Simulation summary

Ba2P7I (P21/m) / r2SCAN+rVV10 / me*: 0.93 m_0
Mg2SiO4 (Fd-3m) / GW (G₀W₀@r2SCAN) / calculated direct band gap: 8.66 eV / quasiparticle residue at the top of the valence band: 0.82 / spectral weight of the quasiparticle peak at the CBM: 0.86 [observed: Mg2SiO4 (forsterite, olivine, Pnma): band gap 8.8 eV (approximate)]